PBEsol predicts that MnCoB [Pnma] has a shear modulus G of 160 GPa and a tensile modulus of 398 GPa.
r2SCAN predicts that TiTaMn6 [Fm-3m, cubic] has a shear modulus G of 58 GPa and a tensile modulus of 150 GPa.
r2SCAN+U predicts that CuZn2MnInO5 [R3m] has a shear modulus G of 36 GPa and a tensile modulus of 99 GPa.
r2SCAN predicts that Pa2InSb [I4/mmm, tetragonal] has a shear modulus G of 46 GPa and a tensile modulus of 117 GPa.
r2SCAN predicts that BaSiH6 [R-3m] has a shear modulus G of 21 GPa and a tensile modulus of 53 GPa.
r2SCAN+U predicts that Sr3Cr2O6 [I4/mmm, tetragonal] has a shear modulus G of 70 GPa and a tensile modulus of 177 GPa.
r2SCAN+U gives LaMo2O6 [C2/m, monoclinic] a shear modulus G of 62 GPa and a tensile modulus of 166 GPa.
r2SCAN gives Ti3Mn2Si3 [P63/mcm, hexagonal] a shear modulus G of 88 GPa and a tensile modulus of 221 GPa.
r2SCAN gives Cu4ZnS3 [C2, monoclinic] a shear modulus G of 27 GPa and a tensile modulus of 74 GPa.
r2SCAN gives U2Co2Al [Immm, orthorhombic] a shear modulus G of 33 GPa and a tensile modulus of 91 GPa.
r2SCAN predicts that ZnMo3O7 [R3, rhombohedral] has a shear modulus G of 85 GPa and a tensile modulus of 213 GPa.
r2SCAN+U predicts that MoSbO4 [Cc, monoclinic] has a shear modulus G of 56 GPa and a tensile modulus of 134 GPa.
r2SCAN+U gives Cu6InO8 [Fm-3m] a shear modulus G of 44 GPa and a tensile modulus of 119 GPa.
r2SCAN predicts that Ta4V13W2CrB16 [I4/m, tetragonal] has a shear modulus G of 216.6 GPa and a tensile modulus of 512 GPa.
r2SCAN predicts that Ba2C3 [C2/m, monoclinic] has a shear modulus G of 14 GPa and a tensile modulus of 37 GPa.
r2SCAN predicts that Nb5Fe4Pd [C2/m] has a shear modulus G of 89 GPa and a tensile modulus of 230 GPa.